First-principles data

- WTaSe₄ [P3m1]: r2SCAN+D4 E_form -0.74 eV per atom